Simulation summary

[transition-state theory on HSE06-D3(BJ)//r2SCAN+rVV10] α-cristobalite SiO2(101) with 4.9 NH2 per nm², reaction N-H* + AlMe3 → N-AlMe2* + CH4 (first ligand exchange), 1.63 nm² cell (remark: r2SCAN+rVV10 missed its lab check on barriers; the surface is metastable, as it has a lower form): log10 of the rate constant of crossing the barrier in s⁻¹ (from the adsorbed state, 100 °C) = -4.1, log10 of the rate constant of crossing the barrier in s⁻¹ (from the adsorbed state, 200 °C) = -0.7, log10 of the rate constant of crossing the barrier in s⁻¹ (from the adsorbed state, 300 °C) = 1.5, log10 of the rate constant of crossing the barrier in s⁻¹ (from the adsorbed state, 400 °C) = 3.0